Computed values

r²SCAN predicts that BaLa2CoS5 (space group I4/mcm) (at 300 K) has a frequency below which heat is carried in 100 nm grains (50%) of 50 cm-1 and a frequency below which heat is carried in 100 nm grains (90%) of 154 cm-1.

HSE06+SOC gives CB electrons in double perovskite Cs2NaInF6 a Seebeck coefficient at 300 K (doping 1e+18 per cm³) of -414 μV/K, a Seebeck coefficient at 300 K (doping 1e+19 per cm³) of -223 μV/K and a Seebeck coefficient at 300 K (doping 1e+20 per cm³) of -74 μV/K.